First-principles data

1. CrMn2C (No. 63): PBEsol average DOS within approximately ±0.4 eV of the Fermi level 0.974 states/eV per atom
2. WTiMo2S8 (Imm2): r2SCAN+rVV10 average DOS within approximately ±0.4 eV of the Fermi level 0.251 states/eV per atom
3. La2Ir4AlSn3 (No. 115), neutral Al antisite on the Sn site (4-fold site), 30 atoms/cell: HSE12 average DOS within approximately ±0.4 eV of the Fermi level 0.407 states/eV per atom
4. Ca2Zn4AlGe3 (No. 115), neutral Al self-interstitial, 40 atoms/cell: r2SCAN average DOS within approximately ±0.4 eV of the Fermi level 0.197 states/eV per atom
5. Ta5B2Si (No. 69), Sn on the Si site, on 1 of 4 sublattice sites: HSE06 average DOS within approximately ±0.4 eV of the Fermi level 0.249 states/eV per atom
6. Ti5In11 (P4mm), Sn substituting for In (site 1 of 7), 1 in 22: PBEsol average DOS within approximately ±0.4 eV of the Fermi level 0.591 states/eV per atom
7. Pd5SnP (No. 123), Sb on the Sn site, on 1 of 4 sublattice sites: LDA average DOS within approximately ±0.4 eV of the Fermi level 0.439 states/eV per atom
8. YIrZn (No. 63), neutral Zn antisite on the Ir site, 36 atoms/cell: r2SCAN average DOS within approximately ±0.4 eV of the Fermi level 0.454 states/eV per atom